Simulation summary

Crystal	Case	Method	Remark	Electron affinity [eV]
ordered GaSe0.75S0.25	2D slab	DFT (PBE)	doubtful	4.06